Simulation summary

We ran PBEsol ΔSCF on r2SCAN+rVV10 geometries on a surface Mg atom (bonded to 5 O, and to F of the adsorbate; 1.1 Å below the adsorbate-free surface's top heavy atom; one of 3 alike) beside reacted HF (split into F (on Mg) and H2O (with OH from the slab, with no bond to the surface)) on hydroxylated MgO(111), with 13.1 bridging OH per nm² (coverage 1.09 per nm²) (remark: its lab check passed, but had no case like this; other products may be lower) and found that its Mg 2p3/2 core-level shift with respect to the substrate line is 0.29 eV.